Within HSE06, ScPd4As2 (P4_2/mnm, tetragonal) is found to have a density of electronic states g(E) within roughly 0.4 eV on either side of the Fermi level of 0.414 states/eV per atom. Within HSE06, Hf5VAg4 (Cmmm) is found to have a density of electronic states g(E) within roughly 0.4 eV on either side of the Fermi level of 0.407 states/eV per atom, a spin polarization near the Fermi level of 12.19 % and a max. atomic spin moment ms of 2.661 μB. Within PBEsol, Sc5Ir4Ga(110) surface (P4/mmm, tetragonal) (9.1 Å thick film) is found to have an E_surf of 1.7 J/m^2. The (11-20) surface of In3AlP4 (R-3m) (5.7 Å film) was studied in r2SCAN, where its E_surf equals 0.8 J/m^2. Within PBEsol, FeRh6Pt (P4/mmm, tetragonal) is found to have a cell parameter a of 5.346 Å and a c lattice constant of 3.772 Å. Within HSE06, KIrF6(11-20) surface (R-3m, rhombohedral) (7.6 Å thick film) is found to have a calculated band gap of 2.0 eV. As substituting for S (2-fold site) in SrB2S4 (R-3) (1 in 24) was studied in TASK, where its total spin magnetic moment of the cell equals 1.014 μB and its max. atomic spin moment ms equals 0.358 μB. Pb replacing Ga in Mn2Fe4Ga2C (P4/mmm, tetragonal) (doped with 25% lead) was studied in r2SCAN, where its density of electronic states g(E) within roughly 0.4 eV on either side of the Fermi level equals 0.555 states/eV per atom, its spin polarization near the Fermi level equals -36.82 %, its total spin magnetic moment of the cell equals 33.74 μB and its max. atomic spin moment ms equals 3.140 μB. MgCu2SiSTe3 (Cm) was studied in PBEsol, where its electron effective mass equals 0.15 m0. Within PBEsol+DMFT, Sb replacing S (site 2 of 3) in wurtz-stannite Cu2MnSiS4 (1 of 16 replaced) is found to have a largest long-lived d-shell local moment in the paramagnetic state of 4.777 μB and a maximum short-time (τ = 0) d-shell moment of 4.801 μB. BaCuBiSe3(010) surface (P2_1/m, monoclinic) (8.3 Å thick film) was studied in N12, where its E_vac − E_VBM equals 4.1 eV. Ir3Fe2Ni2 (Cmcm, orthorhombic) was studied in GAM, where its magnetic moment equals 1.1 μ_B/atom. NaCaP(110) surface (F-43m, cubic) (14.2 Å thick film) was studied in PBEsol, where its E_vac − E_VBM equals 3.9 eV. A neutral O interstitial defect in PdNb2S2Se4 (C2/m, monoclinic) (calculated in a cell of 27 atoms) was studied in rVV10, where its density of electronic states g(E) within roughly 0.4 eV on either side of the Fermi level equals 0.215 states/eV per atom. Within SCAN, GeSbF5 (P1, triclinic) is found to have a calculated band gap of 4.8 eV. CuAgZnSiSe2Te2 (C2) was studied in r2SCAN (remark: doubtful), where its hole effective mass (harmonic mean over directions) equals 0.208 m0. Within HSE06, Pt replacing Cd in Cd2SnO4 (Pbam, orthorhombic) (1 of 8 replaced) (remark: doubtful: it includes the strain energy of another functional's geometry) is found to have a substitution energy of 2.1 eV. Within r2SCAN, CsMgBi(100) surface (P4/nmm, tetragonal) (7.5 Å thick film) is found to have an E_vac − E_VBM of 3.3 eV. Within vdW-DF-cx, TiVCl6 (C2/m, monoclinic) is found to have a max. atomic spin moment ms of 2.313 μB. Within LDA, CuBr2 (C2/m, monoclinic) is found to have a density of electronic states g(E) within roughly 0.2 eV on either side of the Fermi level of 0.644 states/eV per atom and a ⟨vF⟩ of 3.662 10⁵ m/s. Within AM05, MgAsTe2Br (C2/m, monoclinic) is found to have a hole effective mass (harmonic mean over directions) of 0.384 m0. Within HSE12s, Ti replacing Sc in LaScAl2 (Fm-3m, cubic) (1 of 8 replaced) (remark: doubtful: a missing or small moment may come from starting with too little spin, or none) is found to have a density of electronic states g(E) within roughly 0.4 eV on either side of the Fermi level of 0.448 states/eV per atom. Mg3Ga(111) surface (Pm-3m, cubic) (10.0 Å thick film) was studied in r2SCAN (remark: doubtful), where its density of electronic states g(E) within roughly 0.2 eV on either side of the Fermi level equals 0.330 states/eV per atom. Within HSE06, Cs2PtF6(11-20) surface (P-3m1, trigonal) (9.3 Å thick film) is found to have an E_surf of 0.3 J/m^2.